Calculated properties

## CuPt-ordered Ga2AsP [R3m]
an optimally tuned hybrid (PBE-based, with a spin-orbit correction) results
calculated lowest direct band gap minus fundamental band gap from the optimally tuned hybrid: 0.00 eV

## orthorhombic calcium scandium oxide [No. 62]
an optimally tuned hybrid (PBE-based) results
calculated lowest direct band gap minus fundamental band gap from the optimally tuned hybrid: 0.00 eV
optimally tuned αSR: 27.3 %
Wannier function spread (tuning orbital): 1.10 Å²

## trigonal BaCu2GeSe4 [No. 152]
an optimally tuned hybrid (PBE-based, with a spin-orbit correction) results
calculated lowest direct band gap minus fundamental band gap from the optimally tuned hybrid: 0.02 eV

## orthorhombic Ca2CdAs2 [No. 36]
an optimally tuned hybrid (PBE-based, with a spin-orbit correction) results
calculated lowest direct band gap minus fundamental band gap from the optimally tuned hybrid: 0.00 eV

## orthorhombic BaAg2SnS4 [No. 23]
an optimally tuned hybrid (PBE-based, with a spin-orbit correction) results
calculated lowest direct band gap minus fundamental band gap from the optimally tuned hybrid: 0.56 eV

## triclinic Ga2AlAsTe3 [No. 1]
an optimally tuned hybrid (PBE-based, with a spin-orbit correction) results
calculated lowest direct band gap minus fundamental band gap from the optimally tuned hybrid: 0.15 eV

## orthorhombic SrGa2B2O7 [No. 63]
an optimally tuned hybrid (PBE-based, with a spin-orbit correction) results
calculated lowest direct band gap minus fundamental band gap from the optimally tuned hybrid: 0.08 eV

## Lu2Sn2O7 [Fd-3m]
an optimally tuned hybrid (PBE-based, with a spin-orbit correction) results
calculated lowest direct band gap minus fundamental band gap from the optimally tuned hybrid: 0.00 eV

## monoclinic Ga3AsTe2Se [No. 8]
an optimally tuned hybrid (PBE-based, with a spin-orbit correction) results
calculated lowest direct band gap minus fundamental band gap from the optimally tuned hybrid: 0.00 eV

## LiGaSnSe4 [I-4]
an optimally tuned hybrid (PBE-based, with a spin-orbit correction) results
calculated lowest direct band gap minus fundamental band gap from the optimally tuned hybrid: 0.00 eV

## Li3CuO3 [P42/mnm]
an optimally tuned hybrid (PBE-based, with a spin-orbit correction) results
calculated lowest direct band gap minus fundamental band gap from the optimally tuned hybrid: 0.15 eV

## monoclinic strontium monoaluminate [No. 14]
an optimally tuned hybrid (PBE-based, with a spin-orbit correction) results
calculated lowest direct band gap minus fundamental band gap from the optimally tuned hybrid: 0.00 eV

## RbGeIO6 [P312]
an optimally tuned hybrid (PBE-based, with a spin-orbit correction) results
calculated lowest direct band gap minus fundamental band gap from the optimally tuned hybrid: 0.10 eV

## monoclinic CuTaO3 [No. 12]
an optimally tuned hybrid (PBE-based, with a spin-orbit correction) results
calculated lowest direct band gap minus fundamental band gap from the optimally tuned hybrid: 0.07 eV

## monoclinic Cu2ZnSiTe2S2 [No. 5]
an optimally tuned hybrid (PBE-based, with a spin-orbit correction) results
calculated lowest direct band gap minus fundamental band gap from the optimally tuned hybrid: 0.01 eV

## triclinic zinc molybdenum oxide [No. 2]
an optimally tuned hybrid (PBE-based, with a spin-orbit correction) results
calculated lowest direct band gap minus fundamental band gap from the optimally tuned hybrid: 0.06 eV